compound, space group, system, method, result
hexagonal Ti3SiC2 (titanium silicon carbide), P6_3/mmc, interstitial Fe (Fe_i) diffusion, RPBE on r2SCAN geometries, magnetic moment of Fe (in the lowest state) 0.97 μB
hexagonal TaSi2 (tantalum disilicide), P6_222, Fe-on-Ta substitution, optB86b-vdW on r2SCAN geometries, magnetic moment of Fe 0 μB